rhombohedral AuGaO2 (space group R-3m), under an applied pressure of 10 GPa | DFT (PBEsol) | near-Fermi-level density of states (DOS, window half-width ≈ 0.2 eV): 0.052 states/eV per atom
orthorhombic V5Cu (space group Cmmm) | DFT-LDA | near-Fermi-level density of states (DOS, window half-width ≈ 0.2 eV): 1.190 states/eV per atom
Zr3C2 (space group R3m) | DFT (PBEsol) | near-Fermi-level density of states (DOS, window half-width ≈ 0.2 eV): 0.543 states/eV per atom | Voigt–Reuss–Hill shear modulus: 63.47 GPa | Young's modulus (Voigt–Reuss–Hill average): 166.3 GPa | C11: 334.1 GPa | C12: 90.94 GPa | C13: 63.98 GPa
tetragonal TaIrGa5 (space group P4/mmm) | r2SCAN+SOC (remark: doubtful) | near-Fermi-level density of states (DOS, window half-width ≈ 0.2 eV): 0.376 states/eV per atom
tetragonal MoPt2Zn (space group P4/mmm) | rMS-RPBEl | near-Fermi-level density of states (DOS, window half-width ≈ 0.2 eV): 0.504 states/eV per atom | Fermi velocity averaged over the Fermi surface: 5.066 10⁵ m/s
trigonal Ta2MoWC2 (space group P3m1) | MS-B86bl | near-Fermi-level density of states (DOS, window half-width ≈ 0.2 eV): 0.365 states/eV per atom
Ti3Co2Ag3 (space group P-62m) | DFT (PBEsol) | near-Fermi-level density of states (DOS, window half-width ≈ 0.2 eV): 0.635 states/eV per atom | Voigt–Reuss–Hill shear modulus: 63.84 GPa | Young's modulus (Voigt–Reuss–Hill average): 168.5 GPa | C11: 266.4 GPa | C12: 117.7 GPa | C13: 93.63 GPa
orthorhombic MoPt2 (space group Immm), uniaxial strain ∥ [010]: -2% | HSEsol+SOC | near-Fermi-level density of states (DOS, window half-width ≈ 0.2 eV): 0.464 states/eV per atom | Fermi velocity averaged over the Fermi surface: 6.225 10⁵ m/s | E(ε) − E(0): 6.049 meV/atom | uniaxial tensile stress (negative in compression): -6.370 GPa